Computed values

Crystal  Symmetry  Case  Functional  Remark  Result
amorphous indium gallium zinc oxide with an atomic ratio of In:Ga:Zn = 3:1:2  -  O atom (neighbours Zn at 1.95 Å (which has 4 O), Zn at 2.07 Å (4 O), In at 2.18 Å (5 O), In at 2.22 Å (5 O)), defect-free, quenched sample 6, 1 eV broadening, energy scale calibrated to ZnO's measured peak  r2SCAN with half a core hole  not checked against measurements; a learned potential made the glass  O K-edge absorption intensity at the top of peak 1 of 4 (as a cross section) 0.80 Mb; σ<sub>abs</sub> at O K-edge peak 2 of 4 1.02 Mb; oxygen K-edge X-ray absorption cross section at peak 3 of 4 0.98 Mb; O K-edge absorption cross section at the 4th of 4 peaks 0.48 Mb
Ir(acac)2 on Ir(100)  -  acac: acetylacetonate  rev-vdW-DF2  -  d<sub>min</sub>(Ir_ads-Ir_surf) 2.50 Å; minimum adsorbate–surface C–Ir distance 2.16 Å; minimum adsorbate–surface O–Ir distance 2.00 Å; longest C–C bond in the adsorbed species 1.52 Å; longest C-O bond length in the adsorbate 1.45 Å; longest Ir-O bond length in the adsorbate 2.19 Å
the second transition state in the aqueous cleavage of the Si-N bond of Si(CH2SiH3)(OH)2-NHSiH3 (a cluster model of SiCN) by water (helped by NH3)  -  3 further explicit waters, etchant at 1 mol/L, associative path; at this point: H transfer  B3LYP-D4/C-PCM  -  silicon–nitrogen separation along the bond to the leaving group 1.927 Å; magnitude of the imaginary frequency ν‡ 1073 cm⁻¹
amorphous indium-zinc oxide (1:1 In:Zn)  -  In atom (bonded to 5 O; 3.28 Å from the defect) at interstitial H (charge +1; as a hydroxyl; nearest metals Zn at 2.3 Å, Zn at 2.3 Å, Zn at 2.6 Å, Zn at 2.9 Å and In at 3.0 Å)  HSE06 on r2SCAN geometries  such values missed their lab check, which had only other elements; a learned potential made the glass  C_Q (e²qQ/h) of ¹¹⁵In -162 MHz
amorphous In-Ga oxide (In:Ga = 3:1)  -  O atom (bonded to 3 In and 1 Ga; to 2 In and 1 Ga without the defect; 3.33 Å from the defect) at interstitial H (charge -1; as a hydroxyl; nearest metals In at 2.6 Å, In at 2.6 Å, In at 2.7 Å, In at 2.7 Å and In at 3.1 Å)  HSE06 on r2SCAN geometries  such values missed their lab check; a learned potential made the glass; metals trap two of the electrons, and in HSE06 such forms are almost never as stable as charge +1; includes a lasting rearrangement of the glass  ¹⁷O quadrupole coupling constant (C_Q) 2.42 MHz
TiSi  Pnma  diffusion of interstitial Au, axes b < c < a  r²SCAN  -  QTAIM (Bader) net atomic charge of Au at the saddle point -1.57 e; magnetic moment of Au at the transition state 0 μB; relaxation volume at the saddle point 29.6 Å³; d<sub>min</sub>(Au-Si) at the TS 2.24 Å; d<sub>min</sub>(Au-Ti) at the TS 2.30 Å
antiferrodistortive SrTiO<sub>3</sub>  -  Ni atom occupying a Ti lattice site, charge -1, spin 1/2, about C1 symmetry, nucleus: O with 1 Ni at 1.91 Å, 1 Ti at 1.99 Å and 4 Sr at 2.62 to 2.80 Å, 1.91 Å from the atom with the most spin  PBEsol on HSE06 geometries  some of the distortion may be the host's own  isotropic hyperfine parameter a for ¹⁷O -13.6 MHz; axial component of the ¹⁷O hyperfine tensor, (A∥ − A<sub>iso</sub>)/2 -1.45 MHz; electric quadrupole interaction constant eQV_zz/h of O-17 -6.13 MHz; net unpaired spin inside the atomic Voronoi polyhedron 0.003 electrons
c-BN  -  Si atom occupying a B lattice site next to a N monovacancy, charge +1, spin 1/2, about Cs symmetry, nucleus: N with 3 B at 1.55 to 1.58 Å and 1 Si at 1.81 Å, 2.97 Å from the atom with the most spin, mean of 2 alike  PBEsol on HSE06 geometries  -  isotropic hyperfine parameter A<sub>iso</sub> of ¹⁴N 10.1 MHz; ¹⁴N anisotropic hyperfine constant b (A∥ = a + 2b) 1.46 MHz; ¹⁴N NQCC -0.80 MHz; net unpaired spin inside the atomic Voronoi polyhedron 0.026 electrons
a-SiO<sub>2</sub> terminated by OH at an areal density of 4.1 nm⁻²  -  band of the Mo-O stretch of O bonded to Mo (one mode per cell) at the reacting site after the step O-H* + O-MoOCl3* → (O)2MoOCl2* + HCl (earlier: MoOCl4 binds at O-H and loses Cl as HCl), 1.5 nm² cell  GGA-PBEsol  not checked against measurements; one small patch, and a learned potential made the glass; another conformer than in r2SCAN+rVV10; the product may have lower forms; rough, from few k-points  infrared band strength per cell, summed over the two in-plane axes 140 km/mol
rutile TiO<sub>2</sub>  P4<sub>2</sub>/mnm  Os atom occupying a Ti lattice site, charge 0, spin 1, about D2h symmetry, nucleus: O with 3 Ti at 1.90 to 1.99 Å, 5.39 Å from the atom with the most spin, mean of 4 alike  HSE  -  isotropic hyperfine parameter a for ¹⁷O -0.32 MHz; axial component of the ¹⁷O hyperfine tensor, (A∥ − A<sub>iso</sub>)/2 -0.23 MHz; net unpaired spin inside the atomic Voronoi polyhedron 0.003 electrons; p contribution to the site's PAW-sphere spin magnetisation 0.002 electrons
the transition state of the gas-phase protolysis Pt(MeCp)(CH3)2I + HI → Pt(MeCp)(CH3)I2 + CH4  -  singlet path, step 2 of 2  ωB97X-D3(BJ)  -  distance between the Pt and C atoms whose bond is broken in the reaction 2.69 Å; MBO of the Pt–C bond that breaks in the reaction 0.29; distance between the H and I atoms whose bond is broken in the reaction 3.07 Å; MBO of the H–I bond that breaks in the reaction 0.00; distance between the Pt and I atoms that become bonded in the reaction 3.97 Å; Mayer bond order of the Pt–I bond formed in the reaction 0.20
Al<sub>0.25</sub>Ga<sub>0.75</sub>N coherently grown on (0001)-oriented GaN  -  N atom (bonded to 4 Ga at 1.91 to 1.99 Å; 2.3 Å from the defect's centre; 1.6 Å into the GaN from the interface at the Ga face (0001) of GaN) at interstitial H (charge -1; 2.9 Å into the GaN from the interface at the Ga face (0001) of GaN) in a stack  HSE06 ΔSCF  atoms' shifts narrowly missed their lab check; one small model of the interface; the alloy is an ordered stand-in  N 1s core-level shift (CLS) referenced to the same atom in the defect-free cell -0.59 eV
intermediate in the aqueous cleavage of the Ge-Si bond of Ge(OH)3-SiH3 (a cluster model of SiGe) by HF2⁻ with NH4⁺  -  3 further explicit waters, etchant at 1 mol/L, its parts already together, associative path; at this point: adduct  B3LYP-D4/C-PCM  -  germanium–silicon separation along the bond to the leaving group 2.390 Å; germanium–fluorine distance in the new bond 2.026 Å; entering group–reaction centre–leaving group bond angle 84 °
hydroxylated α-Al2O3(1-102), with 4.1 terminal OH and 4.1 bridging OH per nm²  -  surface Al atom (bonded to 5 O, and to F of the adsorbate; 1.6 Å below the adsorbate-free surface's top heavy atom) beside reacted HF (split into F (on Al) and H (on O)), coverage 0.82 per nm²  PBEsol ΔSCF on r2SCAN+rVV10 geometries  its lab check passed, but had no case like this; its calibration, in a metal, may not carry over; other products may be lower  Al 2p3/2 core ionization energy (relative to the vacuum level of the surface with no adsorbate, calibrated using one experimental peak) 79.06 eV
forward step Co(Me-amd)* + O* → Co* + CH<sub>3</sub>NC(CH<sub>3</sub>)(O)NCH<sub>3</sub>* over Co(0001)  -  Me-amd: N,N'-dimethylacetamidinate  rev-vdW-DF2  this method missed its lab check  activation energy E<sub>a</sub> (reference: reactants adsorbed separately) 1.71 eV
diamond (C)  -  substitutional Al next to substitutional O, charge -2, spin 1/2, about C1 symmetry, nucleus: C with 4 C at 1.53 to 1.55 Å, 2.33 Å from the atom with the most spin  DD-PBE0 on HSE06 geometries  -  isotropic ¹³C hyperfine coupling constant 22.5 MHz; anisotropic ¹³C HFC A<sub>aniso</sub> (A∥ = A<sub>iso</sub> + 2A_aniso) 1.94 MHz; net unpaired spin inside the atomic Voronoi polyhedron 0.018 electrons
a-InGaZnO<sub>4</sub> terminated by OH at an areal density of 6.9 nm⁻²  -  band of the bend of OH bonded to In and Zn (the higher in wavenumber of 2 such; one mode per cell) at the reacting site after the step O-H* + O-SiH2(NHtBu)* → (O)2SiH2* + tBuNH2 (earlier: SiH2(NHtBu)2 binds at O-H and loses NHtBu as tBuNH2), 1.2 nm² cell  r2SCAN+rVV10  such values missed their lab check in r2SCAN+rVV10; one small patch, and a learned potential made the glass; the product may have lower forms  ω<sub>harm</sub> 839 cm⁻¹; harmonic frequency of the deuterated isotopologue (D replacing H) 624 cm⁻¹
interstitial H in amorphous In-Ga-Sn oxide (In:Ga:Sn = 1:1:1)  -  charge -1, as a hydroxyl whose O is bonded to Sn at 2.20 Å, In at 2.41 Å, In at 2.56 Å, with the next O 1.73 Å from H  r²SCAN  a learned potential made the glass; this method's wavenumbers just missed their lab check  O-H stretching vibration wavenumber without anharmonic correction 3296 cm⁻¹; length of the O–H bond 0.985 Å; Bader charge on H 0.59 e
amorphous indium-gallium oxide (1:1 In:Ga)  -  In atom (bonded to 5 O; 3.03 Å from the defect) at interstitial H (charge -1; as H on metal; nearest metals Ga at 1.8 Å, In at 2.1 Å, In at 2.3 Å, In at 3.0 Å and Ga at 3.3 Å)  LAK on r2SCAN geometries  such values missed their lab check, which had only other elements; a learned potential made the glass; usually not the lowest form at this charge  C_Q (e²qQ/h) of ¹¹⁵In 288 MHz
4H-SiC  P6<sub>3</sub>mc  Au interstitial, 4H polytype, charge +2, spin 1/2, about Cs symmetry, nucleus: C with 3 Si at 1.83 to 1.84 Å and 1 Au at 2.10 Å, with the most spin  HSE  -  ¹³C hyperfine tensor eigenvalue with the smallest absolute value -5.35 MHz; intermediate-magnitude principal value of the ¹³C hyperfine tensor -5.91 MHz; principal ¹³C hyperfine coupling constant of largest magnitude 95.9 MHz; core polarisation term of the ¹³C isotropic HFCC -39.8 MHz
theta-TaN  P-6m2  Pt on Ta's site next to a vacancy of Ta, in the lowest form on its migration path  GGA-PBEsol  not checked against measurements  Ω<sub>rel</sub> -1.2 Å³
cubic BAs  -  H interstitial, net spin 1 μB at charge 0 and 0 μB at charge -1, in a metastable form at charge -1  r2SCAN + one-dimensional multiphonon theory with HSE06 coupling  such values missed their lab check badly, and real capture can be far faster  electron capture cross-section σ<sub>n</sub> at 300 K via direct multiphonon emission, defect charge q = 0 before capture 7.9e-15 cm²
SiH<sub>2</sub>(SiH<sub>3</sub>)-H + F⁻ + NH<sub>4</sub>⁺ (aq), Si-H bond cleavage (Si cluster)  -  3 further explicit waters, etchant at 1 mol/L, its parts already together, associative path  ωB97M-V/SMD//B3LYP-D4  this method missed its lab check  ΔG of the reactant complex vs. separated reactants (25 °C) 30.4 kJ/mol; Gibbs free energy of the first transition state (Si-F bond formation) relative to the separated reactants at 25 °C 63.1 kJ/mol; Gibbs energy of the addition intermediate at 25 °C measured from the isolated reactants 60.1 kJ/mol; free energy of the Si–H cleavage/H-transfer transition state TS2 at 25 °C relative to the reactants at infinite separation 92.1 kJ/mol; G<sub>rel</sub> of the product complex (25 °C, reference: infinitely separated reactants) -19.6 kJ/mol
N adsorbed on clean Al(100), coverage 0.8 nm⁻²  -  reaction N(g) → N(surface), 1.27 nm² cell  RPBE//r2SCAN+rVV10  r2SCAN+rVV10 missed its lab check; a rebuilt layer, which a real surface needn't reach  mean ΔE<sub>rxn</sub> from zero up to this coverage -5.53 eV